According to r²SCAN+rVV10, the etch step (*NH)Si(CH3)3 + HCl(g) → *NH2 + SiCl(CH3)3(g) (HCl breaking the last Si-N back bond) on SiO$_{2}$(101) surface in the α-cristobalite phase with a silanol number of 4.9 OH/nm² (single silanols) (1.63 nm² slab model) has a slab HOMO energy vs. vacuum before the reaction step of -6.78 eV, an energy of the lowest unoccupied state of the initial slab, referenced to vacuum of -1.37 eV, an E$_{HOMO}$ − E$_{vac}$ of the slab (after the step, any gaseous product desorbed) of -7.46 eV and an E$_{LUMO}$ of the reacted slab (E$_{vac}$ = 0, any gas product removed) of -1.42 eV.